{"compound": "ZrTi4N5", "space_group": "R-3m", "system": "O substituting for N (site 1 of 3), 1 in 20", "method": "r2SCAN meta-GGA", "lattice constant a [Å]": 3.049, "lattice constant c [Å]": 37.32, "mean distance from the doped site to its 6 nearest neighbours [Å]": 2.217, "change in volume per atom [%]": 0.226}
{"compound": "B1 MgSe", "expt.": "MgSe (zinc blende, F-43m): band gap 4.05 eV (300 K)", "method": "revPBE", "calculated band gap [eV]": 1.9}
{"compound": "Na2Au", "space_group": "I4/mcm", "method": "r2SCAN+SOC", "density of states within about 0.2 eV of the Fermi level [states/eV per atom]": 0.297}
{"compound": "Ta2NbWO8", "space_group": "Imm2", "method": "DFT (PBEsol)", "energy of formation [eV/atom]": -2.5}